At the MACE-MPA-0 (machine-learned potential) level, CuPt-ordered In<sub>0.5</sub>Ga<sub>0.5</sub>Sb (11-20) (space group R3m) (4.5 Å slab) shows a γ<sub>surf</sub> of 0.34 J m-2. At the PET-MAD-S 1.6 (machine-learned potential) level, the (10-10) surface plane of TaN (tantalum mononitride) (space group P-62m) (12.0 Å slab) shows a γ<sub>surf</sub> of 2.86 J m-2. According to PBE, the (001) surface of rock-salt HfN (space group Fm-3m) (13.6 Å film) has a γ<sub>surf</sub> of 1.44 J m-2. At the PBEsol level, WAs (110) (space group I4<sub>1</sub>md) (5.9 Å slab) (remark: doubtful: it includes the strain energy of another functional's geometry) shows a γ<sub>surf</sub> of 1.49 J m-2. According to revPBE, the (010) surface of TiNbAl4 (space group Amm2) (5.9 Å film) (remark: doubtful: it includes the strain energy of another functional's geometry) has a γ<sub>surf</sub> of 1.90 J m-2. According to PET-MAD-S 1.6 (machine-learned potential), the (001) surface of Ta (space group Im-3m) (6.6 Å film) has a γ<sub>surf</sub> of 2.96 J m-2. As measured, Ta (Im-3m) has a mean surface energy of 2.5 J/m² (solid at melting point). At the PBE+D3 level, rock-salt barium telluride (110) (space group Fm-3m) (7.5 Å slab) shows a γ<sub>surf</sub> of 0.71 J m-2. According to PET-MAD-S 1.6 (machine-learned potential), the (100) surface of TaNbP2 (space group Imm2) (5.0 Å film) has a γ<sub>surf</sub> of 2.82 J m-2. At the MEAM (force field) level, the (100) surface of CoCu4 (space group C2/m) (3.7 Å film) shows a γ<sub>surf</sub> of 1.45 J m-2. According to Stillinger-Weber (force field), the (110) surface of zinc-blende CdS (space group F-43m) (8.2 Å film) has a γ<sub>surf</sub> of 0.92 J m-2. At the LDA level, the (010) surface plane of gudmundite (FeSbS) (5.8 Å slab) (remark: doubtful: it includes the strain energy of another functional's geometry) shows a γ<sub>surf</sub> of 1.51 J m-2. According to RPBE, trigonal barium disilicide (11-20) (space group P-3m1) (10.2 Å slab) (remark: doubtful: it includes the strain energy of another functional's geometry) has a γ<sub>surf</sub> of 0.30 J m-2. At the PET-OMAD-S (machine-learned potential) level, an AlInGa4As6(010) slab (space group Cm) (6.1-Å-thick slab) shows a γ<sub>surf</sub> of 0.63 J m-2. At the vdW-DF2 level, TiGeO<sub>4</sub> (010) (space group Cmmm) (13.0 Å slab) (remark: doubtful: it includes the strain energy of another functional's geometry) shows a γ<sub>surf</sub> of 0.83 J m-2. According to PET-OMAD-S (machine-learned potential), the (0001) surface of ScZn3 (space group P63/mmc) (4.3 Å film) has a γ<sub>surf</sub> of 1.27 J m-2. At the r2SCAN level, Ba<sub>3</sub>LaAs<sub>2</sub> (100) (space group Immm) (4.7 Å slab) shows a γ<sub>surf</sub> of 0.34 J m-2. At the PET-MAD-S 1.6 (machine-learned potential) level, Ge<sub>2</sub>SiN<sub>4</sub> (010) (space group P2<sub>1</sub>/m) (7.6 Å slab) shows a γ<sub>surf</sub> of 2.50 J m-2. At the PBE level, the (100) surface of HfZrO4 (space group C2/m) (5.9 Å film) (remark: doubtful: the cells may differ in a second way, such as a distortion that only some of them made, so their differences needn't come from the stated change) shows a γ<sub>surf</sub> of 0.81 J m-2. According to PBEsol, W<sub>2</sub>Mo (001) (space group Fmmm) (20.2 Å slab) (remark: doubtful: it includes the strain energy of another functional's geometry) has a γ<sub>surf</sub> of 3.48 J m-2. At the SevenNet-l3i5 (machine-learned potential) level, SiGeN<sub>2</sub>O (100) (space group P2<sub>1</sub>) (9.5 Å slab) shows a γ<sub>surf</sub> of 1.67 J m-2. According to r2SCAN, Co<sub>2</sub>PtSi<sub>6</sub> (10-10) (space group P-3m1) (9.9 Å slab) (remark: doubtful: it includes the strain energy of another functional's geometry) has a γ<sub>surf</sub> of 1.79 J m-2. At the PET-OMat-S (machine-learned potential) level, anhydrite-type NaO<sub>4</sub>Cl (001) (3.6 Å slab) shows a γ<sub>surf</sub> of 0.14 J m-2. According to PET-OMAD-S (machine-learned potential), In<sub>2</sub>SiS (11-20) (space group R3m) (6.4 Å slab) has a γ<sub>surf</sub> of 0.47 J m-2. According to MACE-MPA-0 (machine-learned potential), Ti<sub>3</sub>Pt<sub>2</sub>NiGe<sub>3</sub> (100) (space group I-4m2) (4.1 Å slab) has a γ<sub>surf</sub> of 1.55 J m-2.